Simulation summary

hydroxylated monoclinic ZrO2(-111), with 4.5 bridging OH per nm², tricarbonyl(trimethylenemethane)ruthenium adsorbed on a full inhibitor layer of (dimethylamino)trimethylsilane (bound by SiMe3(NMe2) + H* → SiC3H9* + C2H7N; 3.0 per nm²), less one molecule per cell,, 1.33 nm² cell / HSE06-D3(BJ)//r2SCAN+rVV10 (remark: not checked against measurements) / molecular adsorption energy (negative if bound) -0.87 eV
the reaction hfac* → CF3C(O)CC(CF3)O* + H* on Cu(111), hfac: hexafluoroacetylacetonate / harmonic transition-state theory on optB88-vdW//rev-vdW-DF2 (remark: the same calculation in rev-vdW-DF2 missed its lab check on barriers) / log₁₀ of the forward rate constant kf (s⁻¹) at 200 °C 0.6 / log₁₀ of the forward rate constant kf (s⁻¹) at 300 °C 2.6 / log₁₀ of the forward rate constant kf (s⁻¹) at 400 °C 4.1 / 300 °C reverse rate constant per site at unit coverages, log10(k/s⁻¹) 6.5
gas-phase dissociative ionization e⁻ + HfCp2Me → HfCp2 + CH3⁺ + 2 e⁻ / B2GP-PLYP-D3(BJ)//ωB97X-D3(BJ) (remark: not checked against measurements; a ground state's spin is unsure) / thermochemical onset at 0 K 12.99 eV
CHCHCHCHCH(ads) → CHCHCCHCH(ads) + H(ads) on Al-terminated θ-phase CuAl2(001) / harmonic transition-state theory on r2SCAN+rVV10//rev-vdW-DF2 (remark: the same calculation in rev-vdW-DF2 missed its lab check on barriers) / log₁₀ of the forward rate constant kf (s⁻¹) at 200 °C 3.8 / log₁₀ of the forward rate constant kf (s⁻¹) at 300 °C 5.5 / log₁₀ of the forward rate constant kf (s⁻¹) at 400 °C 6.7 / 300 °C reverse rate constant per site at unit coverages, log10(k/s⁻¹) 5.7
LuNi2Si2 (space group I4/mmm), r²SCAN geometry / LAK / average carrier speed at the Fermi level 5.23 ×10⁵ m/s
the reaction Ru(dmbd)* + O* → Ru(CH3C(CH)C(CH2)CH3)* + OH* on Ru(0001), dmbd: 2,3-dimethylbutadiene / harmonic transition-state theory on r2SCAN+rVV10//rev-vdW-DF2 (remark: the same calculation in rev-vdW-DF2 missed its lab check on barriers) / log₁₀(k1/s⁻¹), forward step, per site with θ = 1 for each adsorbed reactant, T = 200 °C -4.8 / log₁₀(k1/s⁻¹), forward step, per site with θ = 1 for each adsorbed reactant, T = 300 °C -1.7 / log₁₀(k1/s⁻¹), forward step, per site with θ = 1 for each adsorbed reactant, T = 400 °C 0.5 / 300 °C reverse rate constant per site at unit coverages, log10(k/s⁻¹) 2.5
the gas-phase reaction Ti(OMe)4 + H2S → Ti(OMe)3(SH) + MeOH / PBE0-D3(BJ) (remark: not checked against measurements; the saddle lies below the separated products; the barrier from the reactants' complex may be much higher) / HTS − ΣH(separated reactants) at 298 K, one step 17.8 kJ mol⁻¹ / activation entropy at 298 K and 1 bar for a single step, relative to separated reactants -164 J/(mol K)
amorphous SiO2 with 1.4 free OH per nm², ligand transfer O* + SO2Cl2 → O-SO2Cl* + Cl*, which hands Cl to a top Si atom (originally bonded to 4 O), 1.45 nm² cell / transition-state theory on ωB97M-V//r2SCAN+rVV10 (remark: not checked against measurements; one patch of a glass that a learned potential made; the site is in a strained three-membered ring; the surface is metastable, as it has a lower form) / log10 r (r in s⁻¹ per free site) from the gas phase at 1 Torr, 150 °C -22.3 / log10 r (r in s⁻¹ per free site) from the gas phase at 1 Torr, 250 °C -17.9 / log10 r (r in s⁻¹ per free site) from the gas phase at 1 Torr, 350 °C -15.0 / log10(k/s⁻¹) from the adsorbed state at 150 °C -17.7 / log10(k/s⁻¹) from the adsorbed state at 250 °C -12.0 / log10(k/s⁻¹) from the adsorbed state at 350 °C -8.1
monoclinic HfO2 (space group P21/c), Si on Hf's site next to interstitial O, charge -1, spin 1/2, about C1 symmetry, nucleus: Hf with 7 O at 2.06 to 2.20 Å, 2.14 Å from the atom with the most spin / HSE (remark: this charge is never the stable one) / Voronoi spin population of the atom -0.001 electrons / d-orbital spin population in the atom's PAW sphere -0.002 electrons
SiH2CH3* -> SiHCH3* + H* on PtSi(011) with Si termination, in the b < a < c setting / RPBE//rev-vdW-DF2 (remark: not checked against measurements) / energy of reaction with all species adsorbed separately -0.13 eV
aqueous half-reaction [Ru(CH3N5)(OH)(H2O)4]²⁺ + e⁻ ⇌ [Ru(CH2N5)(H2O)5]⁺, ligand, in any protonation state: 5-aminotetrazolate / r2SCAN-D4/SMD//B3LYP-D4 with 12 explicit outer waters (remark: the method's mean absolute error on like measurements is 0.30 V) / standard potential E° vs. SHE -0.21 V
indium gallium oxide (amorphous, 1 In per 1 Ga), O atom (bonded to 2 In and 2 Ga at 1.94 to 2.23 Å), defect-free, melt-quenched sample 3 / r²SCAN (remark: such values missed their lab check; a learned potential made the glass) / C_Q (e²qQ/h) of ¹⁷O 2.35 MHz / ηQ 0.67
C3H6NO2⁻(aq), singlet; ligand, in any protonation state: β-alaninate / ωB97M-V/SMD//B3LYP-D4 with 12 explicit outer waters / avg. total IAO charge on outer H₂O -0.46 e
monoclinic (P21/c) Hf0.5Zr0.5O2 with Gd on 3.12% of the cation sites, Sc on 3.12% of the cation sites and compensating vacancies on 1.56% of the O sites, stress-free, one quasi-random Hf15Zr15GdScO63 cell / HSE06 on r2SCAN+rVV10 geometries (remark: not checked against measurements; 4f levels left out) / highest occupied state relative to that of the ferroelectric Pca2_1 phase (anion alignment) -0.03 eV / conduction band edge relative to that of the polar Pca21 phase, with levels aligned at the anions 0.31 eV
reaction PbO(g) → Pb(g) + O(g) / B2GP-PLYP-D3(BJ)//ωB97X-D3(BJ) (remark: not checked against measurements; an atom's spin-orbit lowering may be too small) / BDE(0 K) 4.25 eV
the gas-phase reaction Mo(NtBu)2(StBu)2 + NH3 → Mo(NtBu)2(NH2)(StBu) + tBuSH / transition-state theory on r2SCAN-D4//PBE0-D3(BJ) (remark: not checked against measurements; the barrier from the reactants' complex may be much higher) / log10 of the pseudo-first-order rate constant in s⁻¹ at 100 Pa of co-reactant and 200 °C -7.6 / log10 of the pseudo-first-order rate constant in s⁻¹ at 100 Pa of co-reactant and 300 °C -5.8 / log10 of the pseudo-first-order rate constant in s⁻¹ at 100 Pa of co-reactant and 400 °C -4.6
wurtzite aluminum nitride (space group P63mc), O at an interstitial site (O_i), charge state +1, 1 unpaired electron, free-carrier scattering neglected, defect concentration 1×10²⁰ cm⁻³, directionally averaged / r2SCAN + T-matrix and Boltzmann transport (remark: this method missed its lab check on dopants that give free carriers; the defect's scattering is probably a little low; leaves out scattering by the defect's spin or reorientation) / lattice thermal conductivity reduction at room temperature 46 % / additional thermal resistivity at room temperature 2.5 m K/kW
single Rh adatom on bare wurtzite ZnO(10-10) / transition-state theory on PBEsol with r2SCAN+rVV10's prefactor (remark: the same calculation in r2SCAN+rVV10 missed its lab check on barriers) / hopping rate per path in the easiest direction at 25 °C 490000 s⁻¹ / hopping rate per path in the easiest direction at 100 °C 1e+07 s⁻¹ / hopping rate per path in the easiest direction at 250 °C 3.2e+08 s⁻¹ / hopping rate per path in the easiest direction at 400 °C 2.2e+09 s⁻¹
SrTiO3(001) (tetragonal phase, TiO2 termination, no adsorbates), etch step *TiF + HF(g) → *TiF-F + H (on 1 O) (HF splitting its H-F bond; once the site has reacted with 1 HF), surface area of 1.21 nm² per cell / ωB97M-V//r2SCAN+rVV10 (remark: not checked against measurements; a barrierless path may exist; a higher saddle may lie on the way; a lower path may exist; a surface atom is also pulled from its site) / activation energy from the adsorbed state 1.18 eV / energy of the transition state relative to the isolated reactants 0.23 eV / barrier height for the reverse reaction 1.06 eV
second transition state in the aqueous cleavage of the Si-H bond of Si(OSiH3)3-H (a cluster model of silicon's native oxide) by HF, 3 further explicit waters, etchant at 1 mol/L, associative path; at this point: Si-H breaks and 2 H transfers / ωB97M-V/SMD//B3LYP-D4 / Wiberg bond order between the central Si and the leaving H 0.35 / IAO net charge q(Si) of the central atom 1.83 e / net atomic charge of the leaving H from IAO population analysis -0.29 e
gas-phase reaction MoF6 + H2O2 → Mo(OOH)F5 + HF / ωB97M-V//ωB97X-D3(BJ) (remark: this method missed its lab check on transition metals' reaction enthalpies) / enthalpy change of the reaction at 298 K 5.9 kJ mol⁻¹ / reaction Gibbs energy ΔrG at 100 °C and 1 bar 9.6 kJ mol⁻¹ / reaction Gibbs energy ΔrG at 200 °C and 1 bar 10.5 kJ mol⁻¹ / reaction Gibbs energy ΔrG at 300 °C and 1 bar 11.2 kJ mol⁻¹ / reaction Gibbs energy ΔrG at 400 °C and 1 bar 11.9 kJ mol⁻¹
low-density amorphous InGaZnO4 (4.75 g/cm³), Zn atom (neighbours O at 1.92, 1.92, 1.99 and 2.08 Å; nearest metal Ga at 3.04 Å; 3.24 Å from the defect) at interstitial H (charge 0; as H on metal; nearest metals Zn at 1.6 Å, In at 2.1 Å, Zn at 3.2 Å, In at 3.5 Å and Ga at 3.6 Å) / HSE06 on r2SCAN geometries (remark: a learned potential made the glass; the structure isn't a minimum in HSE06; this form is never the stable one in HSE06) / s-orbital spin population in the atom's PAW sphere -0.002 electrons / p-orbital spin population in the atom's PAW sphere -0.002 electrons / d-orbital spin population in the atom's PAW sphere 0.008 electrons
clean Si0.25Ge0.75(001)-2×1, band of the Si-Si stretch of SiH2 bonded to two Si (mixed with the Si-Si stretch of SiH3 bonded to Si; motion of the slab's own bonds; one mode per cell) at the reacting site after the step Si2H6(g) → Si2H5* + H* (at the two atoms of one dimer (bare Si and bare Si)), in-plane cell area of 2.5 nm² / rev-vdW-DF2 (remark: not checked against measurements; the product may have lower forms) / IR band intensity per simulation cell (electric field along the surface normal) 0.4 km/mol
TaCl5 on 1 ML H-capped Si(111) (one H atop each top Si), 0.87 intact molecules per nm² / r2SCAN+rVV10 / Q_Bader(adsorbate), net -0.08 e / vacuum level shift ΔE_vac due to adsorption 0.20 eV